SrRh2Ga (space group R-3m) by r2SCAN => Rh–Ga nearest-neighbor distance 2.51 Å, Sr–Rh nearest-neighbor distance 3.16 Å, Sr–Ga nearest-neighbor distance 3.27 Å
MnGe13Si17P (space group Pm, #6) by r2SCAN => Si–P nearest-neighbor distance 2.24 Å, Mn–P nearest-neighbor distance 2.34 Å, Ge–P nearest-neighbor distance 2.35 Å, nearest-neighbour Si–Si distance 2.35 Å, Ge–Si nearest-neighbor distance 2.39 Å
ScIrGaAl4 (space group P4/mmm, #123) by r2SCAN => Ir–Al nearest-neighbor distance 2.50 Å, Ga–Al nearest-neighbor distance 2.89 Å, Sc–Al nearest-neighbor distance 2.89 Å
Ba3Au2Zn2P4 (space group P-3m1) by r2SCAN => Zn–P nearest-neighbor distance 2.46 Å, Au–P nearest-neighbor distance 2.50 Å, Ba–P nearest-neighbor distance 3.25 Å
CaFeSi (space group P4/nmm) by r2SCAN => Fe–Si nearest-neighbor distance 2.42 Å, Ca–Fe nearest-neighbor distance 3.02 Å
Ti4IrAg (space group P4/mmm, #123) by r2SCAN => Ti–Ir nearest-neighbor distance 2.68 Å, nearest-neighbour Ti–Ti distance 2.79 Å, Ti–Ag nearest-neighbor distance 2.90 Å
Ti2Ir9Zn (space group P4/mmm, #123) by r2SCAN => Ti–Ir nearest-neighbor distance 2.68 Å, nearest-neighbour Ir–Ir distance 2.71 Å, Ir–Zn nearest-neighbor distance 2.72 Å
Ba3Pt2Sb3 (space group Cmcm) by r²SCAN+rVV10 => Pt–Sb nearest-neighbor distance 2.68 Å, Ba–Sb nearest-neighbor distance 3.40 Å, Ba–Pt nearest-neighbor distance 3.49 Å
Y6SnP2S3 (space group C2/m, #12) by r2SCAN => Y–P nearest-neighbor distance 2.77 Å, Y–S nearest-neighbor distance 2.77 Å, Y–Sn nearest-neighbor distance 2.94 Å
Zr2Mn2C3 (space group C2/m, #12) by r2SCAN => Mn–C nearest-neighbor distance 1.96 Å, Zr–C nearest-neighbor distance 2.27 Å
CuF2·2H2O (space group C2/m, #12) by r²SCAN+rVV10 => O–H nearest-neighbor distance 0.98 Å, H–F nearest-neighbor distance 1.64 Å, Cu–F nearest-neighbor distance 1.91 Å
Ca3Pd2Au4 (space group C2/m, #12) by r2SCAN => nearest-neighbour Au–Au distance 2.70 Å, Pd–Au nearest-neighbor distance 2.72 Å, Ca–Au nearest-neighbor distance 2.98 Å
C6H14N4 (space group C2/c, #15) by r²SCAN+rVV10 => C–H nearest-neighbor distance 1.09 Å, C–N nearest-neighbor distance 1.30 Å
Cu2HfTe2S (space group C2/m, #12) by r2SCAN => Cu–S nearest-neighbor distance 2.31 Å, Hf–S nearest-neighbor distance 2.38 Å, Cu–Te nearest-neighbor distance 2.56 Å
Sr2PuRuO6 (space group P21/c, #14) by r²SCAN+U => Ru–O nearest-neighbor distance 1.97 Å, Pu–O nearest-neighbor distance 2.18 Å, Sr–O nearest-neighbor distance 2.53 Å
CoRhCuGe (space group F-43m) by r2SCAN => Co–Cu nearest-neighbor distance 2.53 Å, Co–Ge nearest-neighbor distance 2.53 Å, Rh–Cu nearest-neighbor distance 2.53 Å
CaMn2O6 (space group C2/m, #12) by r²SCAN+U => Mn–O nearest-neighbor distance 1.85 Å, Ca–O nearest-neighbor distance 2.33 Å
ULMOF-2 (Li2BPDC) by r²SCAN+rVV10 => H–C nearest-neighbor distance 1.08 Å, C–O nearest-neighbor distance 1.26 Å, nearest-neighbour C–C distance 1.38 Å, Li–O nearest-neighbor distance 1.90 Å
Y2Ni4InSn3 (space group P-4m2, #115) by r2SCAN => Ni–Sn nearest-neighbor distance 2.44 Å, Ni–In nearest-neighbor distance 2.56 Å, Y–Ni nearest-neighbor distance 3.25 Å
Pd8CuSi2 (space group C2/m, #12) by r2SCAN => Pd–Si nearest-neighbor distance 2.35 Å, Pd–Cu nearest-neighbor distance 2.55 Å
Sc6As5P (space group C2/m, #12) by r2SCAN => Sc–P nearest-neighbor distance 2.69 Å, Sc–As nearest-neighbor distance 2.72 Å
ScAl5 (space group Cmmm) by r2SCAN => nearest-neighbour Al–Al distance 2.80 Å, Sc–Al nearest-neighbor distance 2.88 Å
C7H3N2NaO6 (space group P3121, #152) by r²SCAN+rVV10 => C–H nearest-neighbor distance 1.08 Å, O–N nearest-neighbor distance 1.22 Å, C–O nearest-neighbor distance 1.26 Å, nearest-neighbour C–C distance 1.38 Å, Na–O nearest-neighbor distance 2.29 Å
InGeTe3 (space group P21/m, #11) by r²SCAN+rVV10 => In–Te nearest-neighbor distance 2.75 Å, Ge–Te nearest-neighbor distance 2.80 Å
TiTaMoCo (space group P4mm, #99) by r2SCAN => Ta–Co nearest-neighbor distance 2.68 Å, Ti–Co nearest-neighbor distance 2.69 Å, Ti–Mo nearest-neighbor distance 2.70 Å
Y4PdZn3 (space group P4/mmm, #123) by r2SCAN => Y–Pd nearest-neighbor distance 3.04 Å, Y–Zn nearest-neighbor distance 3.07 Å
CeCo2Si2 (space group I4/mmm, #139) by r2SCAN => Co–Si nearest-neighbor distance 2.28 Å, Ce–Co nearest-neighbor distance 3.11 Å
Ta6MnRu5 (space group Immm, #71) by r2SCAN => Ta–Mn nearest-neighbor distance 2.65 Å, Ta–Ru nearest-neighbor distance 2.70 Å
DyPdGe (space group Imm2, #44) by r2SCAN => Pd–Ge nearest-neighbor distance 2.54 Å, Dy–Pd nearest-neighbor distance 2.94 Å, Dy–Ge nearest-neighbor distance 2.97 Å
C5H4O2S3 (space group P21/c, #14) by r²SCAN+rVV10 => C–H nearest-neighbor distance 1.09 Å, C–O nearest-neighbor distance 1.35 Å, C–S nearest-neighbor distance 1.66 Å
Co2Ni3Rh (space group C2/m, #12) by r2SCAN => nearest-neighbour Co–Co distance 2.43 Å, nearest-neighbour Ni–Ni distance 2.43 Å, Co–Ni nearest-neighbor distance 2.44 Å, Co–Rh nearest-neighbor distance 2.52 Å
CsNaSnF6 (space group Pbcn, #60) by r2SCAN => Sn–F nearest-neighbor distance 1.97 Å, Na–F nearest-neighbor distance 2.22 Å, Cs–F nearest-neighbor distance 3.00 Å